monoclinic hafnium dioxide (P21/c), defect pair of Hf-site Sn and Hf-site Zr (Sn_Hf–Zr_Hf), charge -1, spin 1/2, about C1 symmetry, nucleus: O with 3 Hf at 2.11 to 2.20 Å and 1 Sn at 2.36 Å, 2.36 Å from the atom with the most spin
functional: HSE
remark: this charge is never the stable one
p-projected spin magnetization within the atom's PAW sphere: 0.035 electrons

α-Al2O3 (R-3c), C on Al's site next to Y on Al's site, charge 0, spin 1/2, about C1 symmetry, nucleus: O with 1 C at 1.38 Å and 3 Al at 1.95 to 2.18 Å, 1.38 Å from the atom with the most spin
functional: HSE
p-projected spin magnetization within the atom's PAW sphere: 0.041 electrons